Calculated properties

Formula, Symmetry, Case, Theory, Remark, Result, experimental value
ZnGaAlGeN4(230) surface, Pc, -, DFT-r2SCAN, -, surface energy 2.0 J/m2, -
HfTi2B2C2, R-3m, -, DFT-r2SCAN, -, G 215 GPa; elastic modulus 501 GPa, -
PbCdTe2, I-42d, -, DFT-r2SCAN, -, net spin moment 0.0 μ_B/atom, -
BeAs2, C2/c, -, DFT-HSE06, -, computed smallest direct gap 1.01 eV, -
Pt4Ge3As2Te3(21-31) surface, R3, -, r2SCAN+rVV10, -, surface energy 1.3 J/m2, -
MoBO3, P63/mmc, -, DFT-HSE06, -, computed energy band gap 2.8 eV, -
Pt5Hf4SnS20, C2/m, -, G0W0 with spin-orbit coupling, -, computed energy band gap 2.0 eV, -
SrTi2SnO6, I4mm, -, DFT-r2SCAN, -, theoretical density 5.18 g/cm^3; ΔE vs. competing phases 57 meV atom⁻¹; cohesion energy 6.09 eV atom⁻¹, -
LiSc2O3, C2/m, -, DFT-r2SCAN, -, G 74 GPa; elastic modulus 186 GPa, -
Ta2AlC MAX phase, P63/mmc, -, DFT-r2SCAN, -, G 129 GPa; elastic modulus 321 GPa, "shear modulus 121 GPa (211 MAX phase), Young's modulus 292 GPa (211 MAX phase)"
Rb3Cu5Se5(131) surface, C2221, -, r2SCAN+rVV10, -, surface energy 0.3 J/m2, -
KCN3, P1, -, "HSE06, of the electrons alone, at long wavelengths", -, refractive index anisotropy (Δn) 0.311; refractive index n 1.521, -
NdCrMnB6, Imm2, -, DFT-r2SCAN, 4f moments left out, maximum local magnetic moment 2.08 μ_B; saturation magnetic polarisation Js 0.00 T; abs(P(EF)) 0.00 %; energy of the lowest non-ferromagnetic order relative to the ferromagnetic state -29.4 meV per magnetic atom, -
La5Bi2O12, C2/m, -, DFT-r2SCAN, -, cell volume per atom 17 A^3/atom, -
La2Cu2O5, Pnma, -, r2SCAN+U, -, ΔEf -2.4 eV atom⁻¹, -
LuScBr4Cl2, C2/m, -, r2SCAN+rVV10, -, net spin moment 0.0 μ_B/atom, -
CoSc(BO3)2, R-3, -, GW (G₀W₀@r2SCAN), -, computed energy band gap 3.4 eV, -
B2O3NH3, R3, -, "r2SCAN, static, by perturbation theory", -, powder-averaged static SHG coefficient 1.33 pm/V; largest zero-frequency second-harmonic coefficient d for co-polarized fields 2.38 pm/V, -
Mn2InO5, Pbam, -, Boltzmann equation in r2SCAN+U, without scattering by spins, "ratio of κph along the most conductive direction to that along the least conductive (300 K, Boltzmann equation, r²SCAN+U) 1.89; lattice thermal conductivity along the least conductive direction at 300 K (BTE, r2SCAN+U) 3.88 W m⁻¹ K⁻¹; isotropically averaged lattice contribution to the thermal conductivity at 300 K (DFT+U, r2SCAN functional) 5.45 W m⁻¹ K⁻¹", -
LiGa2Al4SnAs7, R3m, pair: Al Ga, "a learned potential, in random cells that it relaxed and DFT didn't", -, "MLIP ordering energy (MLIP-relaxed cells, no DFT relaxation) 4 meV atom⁻¹", -
Re2RuIr, P-6m2, -, DFT-r2SCAN, -, ΔEf -0.2 eV atom⁻¹, -
As2Se3, Cmcm, -, DFT-r2SCAN, -, theoretical density 4.44 g/cm^3; ΔE vs. competing phases 63 meV atom⁻¹; cohesion energy 2.74 eV atom⁻¹, "As2Se3 (amorphous, glass): density 4.69 g/cm³; As2Se3 (phase not stated): cohesive energy 2.93 eV per atom (heats of formation)"
Bi5GaF6, R32, -, DFT-r2SCAN, -, ΔEf -1.6 eV atom⁻¹, -
SrB2O4, Pbca, -, DFT-r2SCAN, -, electronic part of the relative permittivity (εel) 2.64; frequency of the lowest-lying optic mode at the zone centre 52 cm-1; maximum phonon frequency ω_max at Γ (with NAC) 1588 cm-1, -
SbAsSe3, P21/c, -, DFT-r2SCAN, -, ΔEf -0.2 eV atom⁻¹, -
AlSb, -, -, "strained cells' levels (r2SCAN, without spin-orbit coupling)", -, valence-band deformation potential 2.3 eV, -
ScOsGe, P-62m, -, DFT-PBEsol, -, ΔEf -0.7 eV atom⁻¹, -
Al3Se4, P-3m1, -, r2SCAN+rVV10, -, absolute reflectance anisotropy between polarizations at 633 nm 7 points, -
Cd5Si2As6(110) surface, P212121, -, r2SCAN+rVV10, perhaps lowered by a distortion, surface energy 0.5 J/m2, -
SmNiB4, Pbam, -, DFT-r2SCAN, -, cell volume per atom 10 A^3/atom, -
Tb4MgAs4Te, I-4, temperature: 300, "Boltzmann equation in PET-OMat, on a structure that the potential relaxed and DFT didn't", "without scattering by electrons; metallic, and in good metals electrons carry most of the heat; the lattice part leaves out scattering by electrons, so may be too high", "mean phonon thermal conductivity κph at 300 K from the Peierls-Boltzmann equation with a learned interatomic potential 3.04 W m⁻¹ K⁻¹; κph at 300 K along the most thermally conductive direction, from the BTE using a machine learning potential (MLP) 3.37 W m⁻¹ K⁻¹; lattice thermal conductivity along the least conductive direction at 300 K (BTE, machine-learned potential) 2.88 W m⁻¹ K⁻¹; ratio of maximum to minimum directional lattice thermal conductivity at 300 K from the Boltzmann transport equation with a machine learning interatomic potential 1.17; MLIP-BTE average κ_lat at 300 K with no isotope scattering 3.05 W m⁻¹ K⁻¹; κph(300 K) along a from Boltzmann transport with a machine-learned force field 2.88 W m⁻¹ K⁻¹", -
Y8P6N, Fm-3m, -, DFT-r2SCAN, -, cell volume per atom 23 A^3/atom, -